First-principles data

crystal; symmetry; system; method; remark; result; measured
MgS; F-43m, No. 216; -; DFT-r2SCAN; -; "density 2.07 g/cm3; energy above the convex hull of competing phases 29 meV atom⁻¹; E_coh 3.97 eV atom⁻¹"; MgS (Fm-3m): density = 2.7 g/cm³, cohesive energy = 185 kcal/mol, or 4.01 eV per atom (298 K)
CuBe2BS4; Pmn21, No. 31; -; DFT-r2SCAN; -; "shear modulus μ 69 GPa; tensile modulus 171 GPa"; -
CuB3SeS3(010) surface; C2/m, No. 12; -; DFT-r2SCAN; -; surface energy σ 0.7 J/m²; -
Cs2TlP7; Cm; -; r2SCAN+rVV10; -; bulk elastic modulus 16 GPa; -
orpiment (As2S3); P21/c; -; DFT-r2SCAN; -; high-frequency dielectric constant ε∞ (r2SCAN) 6.88; electronic permittivity = 7.5
K3TeSe2Cl(102) surface; Amm2, No. 38; -; r2SCAN+rVV10; may be polar; surface energy σ 0.3 J/m²; -
AgZnInTe3; Cm; -; r2SCAN+rVV10; -; "density 5.87 g/cm3; energy above the convex hull of competing phases 14 meV atom⁻¹; E_coh 2.86 eV atom⁻¹"; -
AsP7; R3; -; QSGW with the vertex; -; "QP energy gap at the vertex-corrected QSGW level 1.72 eV; smallest direct gap in vertex-corrected quasiparticle self-consistent GW 1.87 eV"; -
Nb7V2O10; P4/mmm, No. 123; -; r2SCAN+U; -; bulk elastic modulus 235 GPa; -
Zn8Zr7TiN16; Pm, No. 6; -; DFT-r2SCAN; -; bulk elastic modulus 145 GPa; -
CaSn2S4; Cmmm; -; r2SCAN+rVV10; -; "width of the hyperbolic energy window 0.17 eV; chroma C* 15; lightness in CIE L*a*b* colour space 59; redness (a*) 8; b* value -12; lowest plasma energy Ep over electric-field directions 3.65 eV"; -
CaBiFeTiO6; R3; -; r2SCAN+U; -; "largest atomic magnetic moment 3.96 Bohr magnetons; saturation magnetisation μ_0M_s 0.00 T; E(lowest non-FM order) − E(FM) -10 meV per magnetic atom"; -
K5CuO4(001) surface; P-1, No. 2; -; r2SCAN+U; -; ionization energy 2.1 eV; -
RbB4N4; P-6m2, No. 187; -; r2SCAN+rVV10; -; highest Γ-point phonon frequency without LO–TO splitting 1374 cm-1; -
Cs2TiSnW2O8(AsO4)2(11-20) surface; P3, No. 143; -; DFT-r2SCAN; -; surface energy σ 0.5 J/m²; -
FeCoB2; Pmc21, No. 26; -; DFT-PBEsol; -; magnetic moment 0.3 μ_B/atom; -
L12 HfAl3; -; spin-orbit: if heavy; the bands' velocities (r2SCAN, with PBEsol's spin-orbit correction); -; ħω_p (r2SCAN, incl. any SOC correction) 7.16 eV; -
Y2Sn3Te6; C2/m, No. 12; -; DFT-r2SCAN; -; ε∞ 21.97; -
ordered ZnSe0.25S0.75; R3m, No. 160; -; DFT-HSE06; -; "computed minimum direct band gap 2.64 eV; computed SOC-corrected band gap 2.51 eV; density 4.37 g/cm3; energy above the convex hull of competing phases 10 meV atom⁻¹"; -
BaLa2Mn3Sn3; P4/nmm; -; DFT-r2SCAN; -; cell volume per atom 28 Å3/atom; -
Y3AgCuAuTe6; Cm; -; r2SCAN's bands fitted to HSE06's (with spin-orbit coupling); -; HSE06+SOC band gap of the bands used 0.61 eV; -
Ag2In2TeSe3; C2, No. 5; -; DFT-HSE06; -; computed bandgap 0.9 eV; -
chalcopyrite ZnSiAs2; I-42d, No. 122; -; G0W0 from r2SCAN, with spin-orbit coupling where it matters, at 300 K; -; m*_DOS (holes, G0W0) 0.33 m_0; -
ZnCoS2; P-4m2, No. 115; -; DFT-PBEsol; -; bulk elastic modulus 78 GPa; -
CsGa5Sb6; Pnn2; -; r2SCAN+rVV10; -; formation energy -0.3 eV atom⁻¹; -
CsSnBi; Cmc21, No. 36; -; DFT-HSE06; -; computed bandgap 0.9 eV; -
AcCdPO; P4/nmm; temperature: 300; Boltzmann equation in the hybrid HSE06; -; "direction-averaged lattice thermal conductivity κ_lat at 300 K from the HSE06 phonon BTE 6.64 W/(m·K); lattice thermal conductivity along the least conductive direction at 300 K (BTE, HSE06) 2.44 W/(m·K); ratio of maximum to minimum directional lattice thermal conductivity at 300 K from the Boltzmann transport equation with HSE06 3.59; mean ratio of phonon linewidth to phonon frequency at 300 K from the Boltzmann equation with HSE06 force constants 1.61 %; ratio of coherences' conductivity κC to total lattice thermal conductivity at 300 K (Boltzmann equation, HSE06) 1.47 %"; -
MgSn4Te5; I4/m, No. 87; temperature: 300; PET-OMAD, anharmonic (SCPH), static frequency at 300 K, on a structure that the potential relaxed and DFT didn't; -; static frequency of the lowest Γ-point optical phonon at 300 K from SCPH with a machine-learned potential 38 cm-1; -
Nb3C2N(01-13) surface; P-3m1, No. 164; -; DFT-r2SCAN; -; surface energy σ 1.6 J/m²; -
SrIr2As2; P4/nmm; -; DFT-r2SCAN; -; computed bandgap 0.0 eV; -
AgCu2PSe4; I-42m; -; DFT-HSE06; -; computed bandgap 1.3 eV; -
MnAl3Si2As3Se; R3m, No. 160; -; DFT-HSE06; -; cell volume per atom 23 Å3/atom; -